Calculated properties

crystal; case; functional; remark; result
AlClF₂ on the γ-TiAl(110) surface terminated by Al; -; rev-vdW-DF2; this method missed its lab check; "adsorbate binding energy (negative = attractive) -2.21 eV; formation energy relative to Al(s), HCl(g), HF(g) and H₂(g) -5.70 eV"
HCl on a Si₀.₅Ge₀.₅(100) slab with Si-bound OH and Ge-bound H on each dimer, on alternating sides of the row; molecularly adsorbed at 0.82 per nm²; HSE06-D3//r2SCAN+rVV10; "not checked against measurements; one random arrangement of the alloy"; electronic adsorption energy ΔE_ads, exothermic negative -0.52 eV
CH₃OH adspecies on the Si termination of NiSi₂(111); -; rev-vdW-DF2; this method missed its lab check; "adsorbate binding energy (negative = attractive) -0.48 eV; ΔE_f (vs. CH₄(g), H₂O(g), H₂(g)) 0.70 eV"
SiMe3Cl adsorbed on β-Si3N4(0001) with 6.0 NH2 and 6.0 NH per nm²; molecularly adsorbed at 0.67 per nm²; ωB97M-V//r2SCAN+rVV10; not checked against measurements; electronic adsorption energy ΔE_ads, exothermic negative -0.47 eV
Ti(NEtMe)4 adsorbed on bare Cu(111); coverage 0.67 per nm², intact; r2SCAN+rVV10; this method missed its lab check; electronic adsorption energy ΔE_ads, exothermic negative -1.63 eV
CH₃NH₂ adspecies on the Si termination of Mo₃Si(110); -; RPBE//rev-vdW-DF2; the same calculation in rev-vdW-DF2 missed its lab check; "adsorbate binding energy (negative = attractive) -0.62 eV; ΔE_f (vs. CH₄(g), NH₃(g), H₂(g)) 0.54 eV"
NF₃ precursor or reactant on a fluorinated α-Al₂O₃(0001) surface with 15.3 bridging fluorine atoms per nm²; molecularly adsorbed at 0.73 per nm²; HSE06-D3//r2SCAN+rVV10; not checked against measurements; electronic adsorption energy ΔE_ads, exothermic negative -0.12 eV
HCl adsorbed on zinc-blende ZnS(110), with one H2S for each top Zn, a third of them split into SH and H; molecularly adsorbed at 0.82 per nm²; HSE06-D3//r2SCAN+rVV10; "not checked against measurements; the surface is metastable, as it has a lower form; at best metastable, as a reacted form is lower in r2SCAN+rVV10"; electronic adsorption energy ΔE_ads, exothermic negative -0.47 eV
1,3-cyclohexadiene adsorbed on α-cristobalite SiO2(101) with 4.9 single silanols per nm²; coverage 0.61 per nm², intact; RPBE-D3//r2SCAN+rVV10; the same calculation in r2SCAN+rVV10 missed its lab check; electronic adsorption energy ΔE_ads, exothermic negative -0.57 eV
HfCl₄ on the bare RuO₂(110) surface; molecularly adsorbed at 0.85 per nm²; vdW-DF2; "the same calculation in r2SCAN+rVV10 missed its lab check; partly dissociated, with a bond stretched by over 18%"; electronic adsorption energy ΔE_ads, exothermic negative -2.31 eV
BHBr₂ on W(110); -; rev-vdW-DF2; "this method missed its lab check; some starts fell apart, so it may be short-lived"; "adsorbate binding energy (negative = attractive) -2.82 eV; ΔE_f (vs. HBr(g), BH₃(g), H₂(g)) -4.38 eV"
Al(CH₃CH(CH₂)CH₃)2Br adsorbed on the Al/Sc-terminated Al₃Sc(111) surface; -; r2SCAN+rVV10//rev-vdW-DF2; the same calculation in rev-vdW-DF2 missed its lab check; "adsorbate binding energy (negative = attractive) -1.98 eV; formation energy relative to Al(s), HBr(g), CH₄(g) and H₂(g) 2.62 eV"
adsorbed CO₂ on Ir(111) with preadsorbed C at 3.9 atoms/nm²; supercell area of 1.03 nm²; r2SCAN+rVV10//rev-vdW-DF2; "the same calculation in rev-vdW-DF2 missed its lab check on clean surfaces; the search may have missed a lower arrangement of the layer"; "adsorbate binding energy (negative = attractive) -0.29 eV; change in adsorption energy relative to the clean surface (positive = weaker binding) -0.03 eV"
C5H5N adsorbed on clean Mo(110); molecularly adsorbed at 0.89 per nm²; vdW-DF2; the same calculation in r2SCAN+rVV10 missed its lab check; electronic adsorption energy ΔE_ads, exothermic negative -1.20 eV
HF on the fully Si–OH terminated Si(111) surface; molecularly adsorbed at 0.87 per nm²; rev-vdW-DF2//r2SCAN+rVV10; "not checked against measurements; an idealized termination"; electronic adsorption energy ΔE_ads, exothermic negative -0.76 eV
adsorbed RhCl(CO)₂ on Rh(111) with preadsorbed O at 6.0 atoms/nm²; supercell area of 1.01 nm²; r2SCAN+rVV10//rev-vdW-DF2; "the same calculation in rev-vdW-DF2 missed its lab check on clean surfaces; the slab's lower magnetic state isn't used"; "adsorbate binding energy (negative = attractive) -2.94 eV; change in adsorption energy relative to the clean surface (positive = weaker binding) 1.19 eV"